First-principles data

| crystal | space group | case | functional | remark | result |
|---|---|---|---|---|---|
| Sn₂HfSe₆ | C2/m | - | PBE+D3(BJ) | doubtful | electronic density of states near the Fermi level (within about 0.2 eV) 0.126 states/eV per atom |
| TaVO₄ | Cmmm | - | PBEsol | - | electronic density of states near the Fermi level (within about 0.2 eV) 0.518 states/eV per atom; spin polarization near the Fermi level 96.42 %; largest local magnetic moment (spin contribution) 2.005 μ_B |
| pyrite-type PdAs₂ | - | (001) face, 12.2 Å thick layer | PBE | - | electronic density of states near the Fermi level (within about 0.2 eV) 0.313 states/eV per atom |
| NiCu | C2/m | - | WC | - | electronic density of states near the Fermi level (within about 0.2 eV) 1.049 states/eV per atom; mean Fermi speed 2.413 10⁵ m/s; spin polarization near the Fermi level -47.05 %; largest local magnetic moment (spin contribution) 0.250 μ_B |
| MnCoAlSi | F-43m | (110) surface, 4.0 Å film | PBE | doubtful | electronic density of states near the Fermi level (within about 0.2 eV) 1.939 states/eV per atom |
| ordered InP₀.₅Sb₀.₅ | P3m1 | - | r2SCAN | - | electronic density of states near the Fermi level (within about 0.2 eV) 0.027 states/eV per atom |
| PbSnBi2 | P3m1 | (11-20) surface, 10.1 Å film | PBE | doubtful | electronic density of states near the Fermi level (within about 0.2 eV) 0.460 states/eV per atom |
| GaSb | P4/mmm | (110) face, 8.7 Å thick layer | PBEsol+D3(BJ) | - | electronic density of states near the Fermi level (within about 0.2 eV) 0.422 states/eV per atom |
| FeHfGe | P6̄2m | - | LDA | - | electronic density of states near the Fermi level (within about 0.2 eV) 0.584 states/eV per atom |
| Cu4Al | R-3m | (10-11) surface, 4.5 Å film | PBEsol | - | electronic density of states near the Fermi level (within about 0.2 eV) 0.329 states/eV per atom |
| HfTe₂ | P3̄m1 | nanosheet, 4 layers thick | optB88-vdW | - | electronic density of states near the Fermi level (within about 0.2 eV) 0.276 states/eV per atom |
| HfTaSe4 | P2/m | - | LDA | - | electronic density of states near the Fermi level (within about 0.2 eV) 0.365 states/eV per atom |
| CsMoFeP2 | I-4m2 | (100) surface, 7.9 Å film | PBE | - | electronic density of states near the Fermi level (within about 0.2 eV) 0.602 states/eV per atom; spin polarization near the Fermi level -25.14 %; largest local magnetic moment (spin contribution) 2.140 μ_B |
| L12 Cu₃Au | Pm3̄m | (111) face, 6.4 Å thick layer | PBE | - | electronic density of states near the Fermi level (within about 0.2 eV) 0.504 states/eV per atom |
| RuFe | Fd3̄m | - | PBEsol | not the ground state | electronic density of states near the Fermi level (within about 0.2 eV) 1.251 states/eV per atom; spin polarization near the Fermi level -10.47 %; largest local magnetic moment (spin contribution) 1.676 μ_B |
| D0a Ni₃Ta | - | (100) face, 6.3 Å thick layer | vdW-DF-cx | - | electronic density of states near the Fermi level (within about 0.2 eV) 0.436 states/eV per atom |
| ordered Ta₀.₂₅Nb₀.₇₅N | P6̄m2 | (112̄0) face, 7.4 Å thick layer | PBE | - | electronic density of states near the Fermi level (within about 0.2 eV) 0.492 states/eV per atom |
| GaMoAs | I4mm | (100) face, 8.2 Å thick layer | PW91 | - | electronic density of states near the Fermi level (within about 0.2 eV) 0.623 states/eV per atom |
| ThSbTe | P4/nmm | (100) face, 6.6 Å thick layer | PBEsol | - | electronic density of states near the Fermi level (within about 0.2 eV) 0.486 states/eV per atom |
| CoMoTa₂ | Fm3̄m | - | PBE | - | electronic density of states near the Fermi level (within about 0.2 eV) 0.691 states/eV per atom; mean Fermi speed 3.485 10⁵ m/s; spin polarization near the Fermi level 49.73 %; isotropic shear modulus μ (Hill approximation) 92.24 GPa; modulus of elasticity (Hill average) 242.4 GPa; elastic stiffness coefficient c11 341.2 GPa |
| MnPd2Li | Fm-3m | (110) surface, 8.5 Å film | r2SCAN | doubtful | electronic density of states near the Fermi level (within about 0.2 eV) 0.300 states/eV per atom |
| Mn₂SrP₂ | P3̄m1 | - | r2SCAN | - | electronic density of states near the Fermi level (within about 0.2 eV) 0.588 states/eV per atom; spin polarization near the Fermi level -7.39 %; largest local magnetic moment (spin contribution) 2.579 μ_B |
| Ta₂PdSe₅ | Cmcm | nanosheet, 1 ML | r²SCAN+D3(BJ) | - | electronic density of states near the Fermi level (within about 0.2 eV) 0.161 states/eV per atom |
| Pt2Mo-type VNi2 | Immm | (001) surface, 11.3 Å film | r2SCAN | - | electronic density of states near the Fermi level (within about 0.2 eV) 1.162 states/eV per atom |